Computed values

We ran HSE06 on the (001) face of SrV2O6 (C2/c, monoclinic) (film 5.6 angstroms in thickness) and found that its ionization potential (IP) is 9.21 eV.